{"formula": "In2WO6", "sg": "C2/m", "xc": "DFT (PBEsol)", "d_avg (In site to first-shell neighbours) [Å]": 2.328}
{"formula": "Sc3Au2Zn2In2", "sg": "Cm", "xc": "r2SCAN meta-GGA", "d_avg (In site to first-shell neighbours) [Å]": 3.006}
{"formula": "AgCu2In5", "sg": "Cm", "xc": "r2SCAN meta-GGA", "d_avg (In site to first-shell neighbours) [Å]": 3.206}
{"formula": "AuIn", "sg": "P21/m", "xc": "r2SCAN meta-GGA", "d_avg (In site to first-shell neighbours) [Å]": 2.938}